Computed values

clean Cu(111) surface, surface Cu atom (bonded to 9 Cu, and to O of the adsorbate; 0.1 Å above the adsorbate-free surface's top heavy atom) beside intact adsorbed BuPO3H2, adsorption density 0.67 nm⁻²; RPBE ΔSCF on r2SCAN+rVV10 geometries (remark: its lab check passed, but had no case like this); Cu 2p3/2 BE (vs. EF, one-point calibration to experiment): 932.40 eV; EB(Cu 2p3/2) − EB(substrate Cu 2p3/2): -0.41 eV
clean Cu2O(111), surface Cu atom (bonded to O, and to C, O and Mo of the adsorbate; 0.7 Å below the adsorbate-free surface's top heavy atom) beside intact adsorbed Mo(CO)6, adsorption density 0.81 nm⁻²; r2SCAN ΔSCF on r2SCAN+rVV10 geometries (remark: its lab check passed, but had no case like this; another termination may be more stable; the surface is metastable, as it has a lower form; partly dissociated, with a bond stretched by over 18%; includes a rearrangement of the slab; its calibration, in a metal, may not carry over; a bond of the surface opens; less sure for a transition metal in a compound); binding energy Eb of the copper 2p3/2 level with respect to the vacuum level of the surface without adsorbates (calibrated to one measured line): 938.08 eV